Calculated properties

| formula | space group | system | theory | remark | solution energy (Ti-rich, Li from bulk Li) [eV] | solution energy (Al-rich, Li from bulk Li) [eV] |
|---|---|---|---|---|---|---|
| TiAl3 | I4/mmm | Li on Ti's site, rich limits set by the pure elements or spontaneous vacancies, ignoring other compounds | RPBE on r²SCAN geometries | not checked against measurements | 1.47 | -0.08 |